Task: estimate the r²SCAN with the coupling to phonons result for trigonal ScHf2N3 [P-3m1].
Answer: electronic heat capacity coefficient γ_el (r2SCAN functional) 5.52 mJ/(mol K²)